Calculated properties

At the AM05 level, NbPt₂Al₃ (P4/mmm) shows an energy of formation of -0.7 eV per atom.
According to PET-OMat-S (machine-learned potential), VCu3 (P63/mmc) (remark: not the ground state) has a volume of 12 Å³ per atom.